crystal & system & theory & remark & lower bound on log10(r$_{uptake}$ on Cu(111) / r$_{uptake}$ on SiO$_2$) at 150 °C & lower bound on log10(r$_{uptake}$ on Cu(111) / r$_{uptake}$ on SiO$_2$) at 250 °C & lower bound on log10(r$_{uptake}$ on Cu(111) / r$_{uptake}$ on SiO$_2$) at 350 °C & upper estimate of log10 of the uptake rate on Cu(111) relative to SiO$_2$ at 150 °C & upper estimate of log10 of the uptake rate on Cu(111) relative to SiO$_2$ at 250 °C & upper estimate of log10 of the uptake rate on Cu(111) relative to SiO$_2$ at 350 °C \\
\hline
bare Cu(111) vs. a-SiO$_2$ (4.1 OH/nm²) & initial uptake of HfCl4 after the inhibitor trimethoxy(phenyl)silane (100 Pa; a full layer wherever it stays), precursor at 10 Pa & transition-state theory on optB88-vdW//r2SCAN+rVV10 (no better than guessing on published processes) & r2SCAN+rVV10 missed its lab check on sticking probabilities; first steps on ideal surfaces, not a film's selectivity; one patch of a glass that a learned potential made; the limits are for a further step that takes 1 s or no time; the slab has a lower form; this approach missed its lab check on selectivity & -8.1 & -9.6 & -10.5 & 0.0 & 0.0 & 0.1 \\